crystal  symmetry  case  functional  remark  result
Fe on In's site near the interface of amorphous HfO2 on amorphous In3GaZn2O8  -  0.7 Å into the amorphous In3GaZn2O8 from interface 2, at a site bonded to 6 O  HSE06  one site in one model; this method missed its lab check  Fermi contact coupling of 57Fe at the atom carrying the most spin, charge state -1 -25.7 MHz
Pt_1 on clean RuO$_2$(110)  -  -  transition-state theory on r2SCAN+rVV10 with rev-vdW-DF2's prefactor  this method missed its lab check on barriers; the slab's magnetism may be an artefact  hopping rate per path in the easiest direction at 25 °C 3.4 s⁻¹; hopping rate per path in the easiest direction at 100 °C 960 s⁻¹; hopping rate per path in the easiest direction at 250 °C 590000 s⁻¹; hopping rate per path in the easiest direction at 400 °C 2.1e+07 s⁻¹
AlSb  F$\bar{4}$3m  $\mathrm{Rh_{Al}}$, chemical potentials referenced to the elemental phases  rev-vdW-DF2 with HSE06 band edges  not checked against measurements  midgap formation energy 1.85 eV; thermodynamically stable charge state at E$_F$ = E$_{VBM}$ + E$_g$/2 0.00 e
slab of Si(100)-(2×1) with each dimer atom capped by one H and 3.4 caps per nm² subsequently exchanged for I  -  recoil ejection of SiI from the surface, COM kick to SiI along the outward normal, 3 Si-Si bonds to slab, group's Si at depth 2.27 Å from topmost atom, A$_{cell}$ = 1.18 nm², T = 0 K  r2SCAN+rVV10 on r2SCAN geometries  the same calculation in r2SCAN missed its lab check on differences between elements' cohesive energies  energy to remove a neutral SiI fragment to infinity without any relaxation 6.73 eV